GaSi64 in P-43m / r²SCAN (remark: metallic, and in good metals electrons carry most of the heat) / B/G ratio: 1.73 / longitudinal speed of sound: 8.42 km s⁻¹ / shear wave velocity: 4.82 km s⁻¹ / mean sound velocity v_m: 5.35 km s⁻¹ / Debye temperature θ_D: 587 K / amorphous limit of the lattice thermal conductivity: 1.4 W m⁻¹ K⁻¹
Au3Zn8 in C2/m / r²SCAN (remark: metallic, and in good metals electrons carry most of the heat) / B/G ratio: 3.00 / longitudinal speed of sound: 3.90 km s⁻¹ / shear wave velocity: 1.87 km s⁻¹ / mean sound velocity v_m: 2.11 km s⁻¹ / Debye temperature θ_D: 255 K / amorphous limit of the lattice thermal conductivity: 0.70 W m⁻¹ K⁻¹
PoO₂ in Fm3̄m / r²SCAN / B/G ratio: 2.22 / longitudinal speed of sound: 5.47 km s⁻¹ / shear wave velocity: 2.90 km s⁻¹ / mean sound velocity v_m: 3.25 km s⁻¹ / Debye temperature θ_D: 406 K / amorphous limit of the lattice thermal conductivity: 1.1 W m⁻¹ K⁻¹
La₄SbAsTe₂ in P2/m / r2SCAN+rVV10 (remark: metallic, and in good metals electrons carry most of the heat) / B/G ratio: 1.83 / longitudinal speed of sound: 4.10 km s⁻¹ / shear wave velocity: 2.30 km s⁻¹ / mean sound velocity v_m: 2.56 km s⁻¹ / Debye temperature θ_D: 238 K / amorphous limit of the lattice thermal conductivity: 0.47 W m⁻¹ K⁻¹
TiPt₂Zn₃ in C2/m / r²SCAN (remark: metallic, and in good metals electrons carry most of the heat) / B/G ratio: 2.76 / longitudinal speed of sound: 4.50 km s⁻¹ / shear wave velocity: 2.23 km s⁻¹ / mean sound velocity v_m: 2.50 km s⁻¹ / Debye temperature θ_D: 305 K / amorphous limit of the lattice thermal conductivity: 0.84 W m⁻¹ K⁻¹
SrCa₂Mg₂In₂ in R3̄m / r²SCAN (remark: metallic, and in good metals electrons carry most of the heat) / B/G ratio: 1.19 / longitudinal speed of sound: 4.27 km s⁻¹ / shear wave velocity: 2.69 km s⁻¹ / mean sound velocity v_m: 2.96 km s⁻¹ / Debye temperature θ_D: 280 K / amorphous limit of the lattice thermal conductivity: 0.54 W m⁻¹ K⁻¹
C8H13Br2NO4 in P21 / r2SCAN+rVV10 / B/G ratio: 1.98 / longitudinal speed of sound: 3.08 km s⁻¹ / shear wave velocity: 1.69 km s⁻¹ / mean sound velocity v_m: 1.88 km s⁻¹ / Debye temperature θ_D: 261 K / amorphous limit of the lattice thermal conductivity: 0.78 W m⁻¹ K⁻¹
C₁₃H₁₂AgN₃O₃ in P1̄ / r2SCAN+rVV10 / B/G ratio: 3.16 / longitudinal speed of sound: 3.66 km s⁻¹ / shear wave velocity: 1.73 km s⁻¹ / mean sound velocity v_m: 1.94 km s⁻¹ / Debye temperature θ_D: 273 K / amorphous limit of the lattice thermal conductivity: 0.88 W m⁻¹ K⁻¹
LaRhPtGa₂ in P4/nmm / r²SCAN (remark: metallic, and in good metals electrons carry most of the heat) / B/G ratio: 3.61 / longitudinal speed of sound: 4.20 km s⁻¹ / shear wave velocity: 1.89 km s⁻¹ / mean sound velocity v_m: 2.13 km s⁻¹ / Debye temperature θ_D: 237 K / amorphous limit of the lattice thermal conductivity: 0.62 W m⁻¹ K⁻¹
MgAu₇ in I4/mmm / r²SCAN (remark: metallic, and in good metals electrons carry most of the heat) / B/G ratio: 4.86 / longitudinal speed of sound: 3.27 km s⁻¹ / shear wave velocity: 1.31 km s⁻¹ / mean sound velocity v_m: 1.49 km s⁻¹ / Debye temperature θ_D: 171 K / amorphous limit of the lattice thermal conductivity: 0.49 W m⁻¹ K⁻¹
Sr₆Y₂Al₄O₁₅ in C2 / r²SCAN / B/G ratio: 1.75 / longitudinal speed of sound: 6.35 km s⁻¹ / shear wave velocity: 3.62 km s⁻¹ / mean sound velocity v_m: 4.02 km s⁻¹ / Debye temperature θ_D: 492 K / amorphous limit of the lattice thermal conductivity: 1.3 W m⁻¹ K⁻¹
TiNb3Al4 in Pmn21 / r²SCAN (remark: metallic, and in good metals electrons carry most of the heat) / B/G ratio: 1.87 / longitudinal speed of sound: 6.75 km s⁻¹ / shear wave velocity: 3.77 km s⁻¹ / mean sound velocity v_m: 4.20 km s⁻¹ / Debye temperature θ_D: 490 K / amorphous limit of the lattice thermal conductivity: 1.2 W m⁻¹ K⁻¹
Ba3InB9O18 in P63/m / r²SCAN / B/G ratio: 1.88 / longitudinal speed of sound: 5.11 km s⁻¹ / shear wave velocity: 2.85 km s⁻¹ / mean sound velocity v_m: 3.17 km s⁻¹ / Debye temperature θ_D: 414 K / amorphous limit of the lattice thermal conductivity: 1.2 W m⁻¹ K⁻¹
HfTa₅C₅ in C2/m / r²SCAN (remark: metallic, and in good metals electrons carry most of the heat) / B/G ratio: 1.58 / longitudinal speed of sound: 6.14 km s⁻¹ / shear wave velocity: 3.60 km s⁻¹ / mean sound velocity v_m: 3.99 km s⁻¹ / Debye temperature θ_D: 516 K / amorphous limit of the lattice thermal conductivity: 1.4 W m⁻¹ K⁻¹
C₄H₁₄N₂O₁₀Te₂V₂ in P1̄ / r2SCAN+U+rVV10 / B/G ratio: 2.32 / longitudinal speed of sound: 3.73 km s⁻¹ / shear wave velocity: 1.95 km s⁻¹ / mean sound velocity v_m: 2.18 km s⁻¹ / Debye temperature θ_D: 305 K / amorphous limit of the lattice thermal conductivity: 0.94 W m⁻¹ K⁻¹
Cs₂HAsO₄·2H₂O in P2₁/c / r²SCAN / B/G ratio: 2.88 / longitudinal speed of sound: 3.24 km s⁻¹ / shear wave velocity: 1.58 km s⁻¹ / mean sound velocity v_m: 1.78 km s⁻¹ / Debye temperature θ_D: 217 K / amorphous limit of the lattice thermal conductivity: 0.60 W m⁻¹ K⁻¹